Computed values

Q: What does DFT (r2SCAN) give for Li8NbO6 (space group #2)?
A: The ⟨V_Bader⟩(Li) is 2.9 Å^3, the ⟨V_Bader⟩(Nb) is 10.5 Å^3 and the ⟨V_Bader⟩(O) is 16.0 Å^3.

Task: estimate the r²SCAN+U result for Mg2TaMoO6 (space group #11).
Answer: ⟨V_Bader⟩(Mg) 5.0 Å^3, ⟨V_Bader⟩(Ta) 8.9 Å^3, ⟨V_Bader⟩(Mo) 12.2 Å^3 and ⟨V_Bader⟩(O) 13.0 Å^3